DFT results

Cd2SnSiP4 [I-4, No. 82], at 600 K by r2SCAN meta-GGA -> lattice contribution to the thermal conductivity 5.2 W/m-K, κL (isotopically pure) 5.3 W/m-K, lattice contribution to the thermal conductivity with 100 nm grains 2.2 W/m-K, lattice thermal diffusivity 3.0 mm²/s, volumetric specific heat at constant volume 1.72 MJ/(m³ K), mode-heat-capacity-weighted average anharmonic linewidth as a percentage of frequency 2.3
rhombohedral NdOF, at 600 K by r2SCAN meta-GGA -> lattice thermal conductivity along the a axis 4.4 W/m-K, κL,b 4.4 W/m-K, c-axis lattice thermal conductivity 2.9 W/m-K
In2O3 [Pbcn], at 300 K by r2SCAN meta-GGA -> lattice thermal conductivity along the a axis 12 W/m-K, κL,b 12 W/m-K, c-axis lattice thermal conductivity 12 W/m-K [experiment: In2O3 (Ia-3): thermal conductivity = 10 W/(m K) (300 K)]
Ca2SnS4 [Cmmm, No. 65], at 300 K by r2SCAN+rVV10 -> lattice thermal conductivity along the a axis 5.3 W/m-K, κL,b 4.9 W/m-K, c-axis lattice thermal conductivity 9.2 W/m-K
Tb2NiMnO6 [P21/c, No. 14], at 600 K by r2SCAN+U -> lattice contribution to the thermal conductivity 3.6 W/m-K, κL (isotopically pure) 3.6 W/m-K, lattice contribution to the thermal conductivity with 100 nm grains 2.8 W/m-K, lattice thermal diffusivity 1.0 mm²/s, volumetric specific heat at constant volume 3.54 MJ/(m³ K), mode-heat-capacity-weighted average anharmonic linewidth as a percentage of frequency 3.7
CuSeO4 [C2/c, No. 15], at 600 K by r2SCAN meta-GGA -> lattice thermal conductivity along the a axis 3.9 W/m-K, κL,b 1.3 W/m-K, c-axis lattice thermal conductivity 2.9 W/m-K
Pr3WO6Cl3 [P63/m, No. 176], at 600 K by r2SCAN meta-GGA -> lattice thermal conductivity along the a axis 1.3 W/m-K, κL,b 1.3 W/m-K, c-axis lattice thermal conductivity 2.8 W/m-K
Ba2TeF2 [I4/mmm, No. 139], at 600 K by r2SCAN+rVV10 -> lattice thermal conductivity along the a axis 2.2 W/m-K, κL,b 2.2 W/m-K, c-axis lattice thermal conductivity 1.3 W/m-K